[LAK on r2SCAN geometries] amorphous In-Zn-O with In:Zn = 1:1, O atom (bonded to 3 In; 2.57 Å from the defect) at an O vacancy (charge 0; the missing O was bonded to 4 In; nearest metals In at 1.7 Å, In at 2.2 Å, In at 2.3 Å, In at 2.6 Å and Zn at 3.1 Å) (remark: such values missed their lab check; a learned potential made the glass; includes a lasting rearrangement of the glass): quadrupole coupling C_Q of ¹⁷O = 4.65 MHz
[HSE06 on r2SCAN geometries] amorphous In-Ga-Zn oxide (In:Ga:Zn = 2:1:1), O atom (bonded to 2 In and 2 Zn; 2.72 Å from the defect) at an O vacancy (charge 0; the missing O was bonded to 2 In, 1 Ga and 1 Zn; nearest metals Ga at 1.7 Å, In at 2.0 Å, In at 2.2 Å, Zn at 2.2 Å and Zn at 3.1 Å) (remark: such values missed their lab check; a learned potential made the glass; it may ionize in a larger cell): quadrupole coupling C_Q of ¹⁷O = -1.58 MHz
[HSE] N on S's site in free-standing monolayer GaS (remark: such sites, shapes and spins missed their lab check): net spin moment (charge -1) = 0.0 μB, distance from the N atom to its nearest neighbour, Ga (charge -1) = 1.89 Å, Bader charge of the N atom (charge -1) = -1.56 e
[scalar-relativistic r2SCAN] an isolated pair of neutral S and Pd atoms, lowest electronic state found, the interaction energy over the bare nuclei's repulsion (remark: not checked against measurements): screening function (0.25 Å apart) = 0.187, screening function (0.3 Å apart) = 0.149, screening function (0.35 Å apart) = 0.120, screening function (0.4 Å apart) = 0.0962, screening function (0.45 Å apart) = 0.0774, screening function (0.5 Å apart) = 0.0632
[PBEsol on HSE06 geometries] beta-Si3N4 (P63/m), interstitial Au, charge -2, spin 1/2, about Cs symmetry, nucleus: Si with 4 N at 1.69 to 1.75 Å, 3.17 Å from the atom with the most spin, mean of 2 alike (remark: this charge is never the stable one): net spin on the atom (in its Voronoi cell) = 0.015 electrons
[r²SCAN] polar orthorhombic (Pca21) ZrO2 with Sc on 6.25% of the cation sites and V on 6.25% of the cation sites, stress-free, one quasi-random Zr28Sc2V2O64 cell: mean static permittivity (at fixed strain) = 32.5, static permittivity along the long axis a (at fixed strain) = 23.1, static permittivity along b (at fixed strain) = 35.3, static permittivity along the polar axis c (at fixed strain) = 39.0
[DD-PBE0] a-In-Zn-O (In:Zn = 1:3) containing an Cl_i defect, at a site where it rests at charge -1 as a chloride ion, with Cl bonded to Zn at 2.40 Å, Zn at 2.40 Å, Zn at 2.41 Å, Zn at 2.61 Å, Fermi level at the conduction band minimum, against ½Cl2 (remark: a learned potential made the glass; not checked against measurements; one site in one model): formation energy (charge -1) = -0.51 eV
[rev-vdW-DF2] cyclo[CCHCHCHCH]* -> cyclo[CCCHCHCH]* + H* on Si-terminated Mo3Si(110) (remark: not checked against measurements): reaction energy (each species adsorbed separately) = 0.49 eV
[harmonic transition-state theory on rev-vdW-DF2] dissociation of an adsorbed C6 chain into CCCCC* and C* on the Mo(321) surface, chain-C6: a chain of bare carbon atoms (remark: this method missed its lab check on barriers): log10 of the forward rate constant in s⁻¹ (200 °C) = 1.1, log10 of the forward rate constant in s⁻¹ (300 °C) = 3.1, log10 of the forward rate constant in s⁻¹ (400 °C) = 4.6, log10 of the backward rate constant in s⁻¹ (300 °C, per site at unit coverages) = 0.3
[rev-vdW-DF2] solid Ti(C6H6NO)2(NMe2)2 (C6H6NO has SMILES Cc1cccc([O-])n1), molecular crystal, space group P-1, 2 formula units per primitive cell (remark: this method missed its lab check on differences between like compounds; this functional's sublimation energies depend on the pseudopotentials): static sublimation energy (no vibrations) = 127.7 kJ/mol, sublimation enthalpy at 298 K (estimated as the static energy minus 2RT) = 122.7 kJ/mol, energy to separate the crystal into unrelaxed molecules = 135.2 kJ/mol, energy change of a free molecule on relaxing from its shape in the crystal = -7.5 kJ/mol
[HSE] α-quartz SiO2, Mg_{Si}-B_{Si}, charge 0, spin 1/2, about C1 symmetry, nucleus: O with 1 O at 1.33 Å and 1 Mg at 2.12 Å, part of the defect and with the most spin: principal ¹⁷O hyperfine value (smallest in size) = 60.1 MHz, principal ¹⁷O hyperfine value (middle in size) = 61.5 MHz, principal ¹⁷O hyperfine value (largest in size) = -275 MHz, core-polarization part of the isotropic ¹⁷O hyperfine coupling = 92.9 MHz
[r2SCAN+rVV10] H2S adsorbed on hydroxylated monoclinic ZrO2(001), with 7.5 bridging OH per nm², coverage 0.93 per nm², intact (remark: not checked against measurements): adsorption energy (negative if bound) = -0.58 eV